F/Si(100)-(2×1) with F-Si-Si-F dimers, etch step CF3(g) → CF3 (on the site's neighbour Si), with none of the surface's bonds parted (the first reaction of CF3• near the Si-Si back bond of (*Si)2(*SiF)SiF), A_cell = 1.18 nm² by r2SCAN+rVV10 => change in the slab's outward dipole per simulation cell on going from the unreacted surface to the saddle point 0.04 e Å, Hirshfeld charge of the reacting Si in the TS -0.03 e, Hirshfeld charge of the reacting C in the TS 0.24 e, dipole change Δμ per cell along the outward surface normal (adsorbed-product state minus starting surface) -0.14 e Å
F/Si0.5Ge0.5(100)-(2×1) at a coverage of one F on each dimer atom, etch step (*Ge)(*Si)(*SiF)GeF + F2(g) → (*Si)(*SiF)GeF2 + *GeF (F2 breaking the Ge-Ge back bond), reacting Ge with initial Ge–F 1.75 Å, Ge–Si 2.40 and 2.47 Å and Ge–Ge 2.43 Å, 2.43 Å bond cleaved, 1.22 nm² supercell by r2SCAN+rVV10 (remark: one random arrangement of the alloy) => post-reaction outward dipole of the simulation cell minus that of the pre-reaction surface (any gas-phase product excluded) -0.14 e Å